According to optB88-vdW//rev-vdW-DF2, SiH3Cl* → SiH3* + Cl* on Ni/Si-terminated NiSi(111) with 1.3 iPr-amd per nm² (1.54 nm² cell, iPr-amd: N,N'-diisopropylacetamidinate) (remark: the same calculation in rev-vdW-DF2 missed its lab check on clean surfaces' barriers; only an estimate, as no saddle converged) has a reverse barrier referenced to the products adsorbed separately of 1.47 eV and an ETS − E(gas-phase reactant) of -0.21 eV.
According to rev-vdW-DF2, SiI3OCH3* dissociation into SiI2OCH3* and I* on Si-terminated NbSi2(10-12) with 11.7 preadsorbed O atoms per nm² (1.53 nm² cell) (remark: this method missed its lab check on clean surfaces' barriers; the surface itself rearranges; the layer rearranges into a lower form than its reference; the layer rearranges into a higher form than its reference, and a lower one may exist; the layer has a lower arrangement that the search missed; may include a further rebuilding of the surface) has a reverse barrier referenced to the products adsorbed separately of 2.01 eV.